First-principles data

amorphous Ga-Zn mixed oxide with a molar Ga-to-Zn ratio of 5:1, Ga atom (bonded to 4 O; 3.02 Å from the defect) at interstitial H (charge -1; as a hydroxyl; nearest metals Ga at 2.4 Å, Ga at 2.5 Å, Zn at 2.8 Å, Ga at 2.9 Å and Ga at 3.0 Å) by LAK on r²SCAN geometries (remark: such values missed their lab check; a learned potential made the glass; metals trap two of the electrons; includes a lasting rearrangement of the glass) => C_Q (e²qQ/h) of ⁷¹Ga 15.0 MHz